Simulation summary

PBEsol run on w-GaN:Sc with Sc at 25% of cation sites, (0001) layer under equibiaxial strain of +3%, one Ga36Sc12N48 special quasi-random cell, domain-wall-free polarity inversion through the h-BN-like layered structure (remark: the same calculation in r2SCAN+rVV10 missed its lab check; real films switch at far lower fields) finished: intrinsic coercive field from the maximum slope of the switching path, forward = 19.2 MV/cm, theoretical intrinsic coercivity from the steepest slope of the polarization-reversal path, backward = 19.0 MV/cm
r²SCAN+rVV10 run on orthorhombic Pca2_1 HfO2 with La and Sc on 3.12% and 3.12% of the cation sites and compensating V_O on 1.56% of the O sites, 0 GPa, one Hf30LaScO63 quasirandom supercell, spatially uniform +P to −P switching, cross-plane oxygen motion through Pbcm (remark: this method missed its lab check; real films switch at far lower fields) finished: intrinsic coercive field from the maximum slope of the switching path, forward = 17.6 MV/cm, theoretical intrinsic coercivity from the steepest slope of the polarization-reversal path, backward = 17.7 MV/cm
r2SCAN run on Zr-substituted wurtzite GaN (cation-site fraction 6.25%) with compensating cation vacancies (cation-site fraction 2.08%), cell relaxed to zero stress, single Ga44Zr3N48 SQS, all units switched together via the layered hexagonal phase (remark: the same calculation in r2SCAN+rVV10 missed its lab check; real films switch at far lower fields) finished: intrinsic coercive field from the maximum slope of the switching path, forward = 31.4 MV/cm, theoretical intrinsic coercivity from the steepest slope of the polarization-reversal path, backward = 31.2 MV/cm
r²SCAN+rVV10 run on Ti-doped polar orthorhombic HfO2 (Pca2₁) with Ti on 6.25% of cation sites, biaxially strained (+2%) (111) film, single Hf30Ti2O64 SQS, coherent polarization reversal through the tetragonal structure (remark: this method missed its lab check; the tetragonal structure is distorted; real films switch at far lower fields) finished: intrinsic coercive field from the maximum slope of the switching path, forward = 10.8 MV/cm, theoretical intrinsic coercivity from the steepest slope of the polarization-reversal path, backward = 17.0 MV/cm
r²SCAN+rVV10 run on polar o-ZrO2 (Pca21) with 12.5% Y on the cation sublattice, 3.12% compensating vacancies on the O sublattice and sequential dopant filling of neighboring cation planes normal to the a axis, polarization flipped uniformly in a stress-free Zr28Y4O62 cell, polar layers and nonpolar spacers trading roles (remark: this method missed its lab check; the polar phase is strongly distorted; real films switch at far lower fields) finished: intrinsic coercive field from the maximum slope of the switching path, forward = 7.1 MV/cm, theoretical intrinsic coercivity from the steepest slope of the polarization-reversal path, backward = 4.8 MV/cm
PBEsol run on 6.25 cat% Al-doped polar orthorhombic HfO2 (Pca21) with charge-compensating vacancies on 1.56% of the oxygen sites and dopants sequentially filling neighboring cation layers perpendicular to the c axis, unstressed, Hf30Al2O63 simulation cell, uniform polarization switching through a tetragonal intermediate structure (remark: the same calculation in r2SCAN+rVV10 missed its lab check; the tetragonal structure is distorted; real films switch at far lower fields) finished: intrinsic coercive field from the maximum slope of the switching path, forward = 15.2 MV/cm, theoretical intrinsic coercivity from the steepest slope of the polarization-reversal path, backward = 9.1 MV/cm
r2SCAN run on polar orthorhombic ZrO2 (space group Pca2_1) with 12.5% of the cations replaced by Y and 12.5% by Ta, no applied stress, one quasirandom Zr24Y4Ta4O64 supercell, single-domain homogeneous reversal by way of the T phase (P4_2/nmc) (remark: the same calculation in r2SCAN+rVV10 missed its lab check; real films switch at far lower fields) finished: intrinsic coercive field from the maximum slope of the switching path, forward = 7.0 MV/cm, theoretical intrinsic coercivity from the steepest slope of the polarization-reversal path, backward = 8.2 MV/cm
PBEsol run on polar orthorhombic (Pca21) Hf0.5Zr0.5O2 with Gd on 6.25% of the cation sites and compensating vacancies on 1.56% of the O sites, biaxially strained (-1%) (111) film, single Hf15Zr15Gd2O63 SQS, coherent polarization reversal through the tetragonal structure (remark: the same calculation in r2SCAN+rVV10 missed its lab check; the tetragonal structure is distorted; real films switch at far lower fields) finished: intrinsic coercive field from the maximum slope of the switching path, forward = 10.1 MV/cm, theoretical intrinsic coercivity from the steepest slope of the polarization-reversal path, backward = 8.0 MV/cm
r²SCAN+rVV10 run on polar orthorhombic (Pca21) HfO2 with Mg on 3.12% of the cation sites and compensating vacancies on 1.56% of the O sites, (111) film at -2% biaxial strain, one quasi-random Hf31MgO63 cell, uniform polarization reversal through the tetragonal structure (remark: this method missed its lab check; real films switch at far lower fields) finished: intrinsic coercive field from the maximum slope of the switching path, forward = 14.3 MV/cm, theoretical intrinsic coercivity from the steepest slope of the polarization-reversal path, backward = 11.9 MV/cm
r2SCAN run on w-Al0.75Sc0.25N:Y with Y at 8.33% of cation sites, (0001) layer under equibiaxial strain of +3%, one Al32Sc12Y4N48 special quasi-random cell, domain-wall-free polarity inversion through the h-BN-like layered structure (remark: the same calculation in r2SCAN+rVV10 missed its lab check; real films switch at far lower fields) finished: intrinsic coercive field from the maximum slope of the switching path, forward = 14.4 MV/cm, theoretical intrinsic coercivity from the steepest slope of the polarization-reversal path, backward = 13.0 MV/cm
LDA run on polar orthorhombic Hf0.5Zr0.5O2 (space group Pca2_1) with 12.5% of the cations replaced by Ga and 12.5% by Ta, 0 GPa, one Hf12Zr12Ga4Ta4O64 quasirandom supercell, spatially uniform +P to −P switching, cross-plane oxygen motion through Pbcm (remark: the same calculation in r2SCAN+rVV10 missed its lab check; real films switch at far lower fields) finished: intrinsic coercive field from the maximum slope of the switching path, forward = 13.8 MV/cm, theoretical intrinsic coercivity from the steepest slope of the polarization-reversal path, backward = 13.9 MV/cm
LDA run on o-HfO2 (Pca2₁, polar), (101) film, -2% biaxial strain, homogeneous switching with exchange of the polar and spacer layers (remark: the same calculation in r2SCAN+rVV10 missed its lab check; real films switch at far lower fields) finished: intrinsic coercive field from the maximum slope of the switching path, forward = 14.5 MV/cm, theoretical intrinsic coercivity from the steepest slope of the polarization-reversal path, backward = 14.5 MV/cm